## A15 V3Pt (space group Pm-3n), +1% isotropic strain within the (001) plane
MEAM (force field) results
total energy per atom referenced to zero strain: 2.667 meV atom⁻¹
mean biaxial stress (tension positive): 3.004 GPa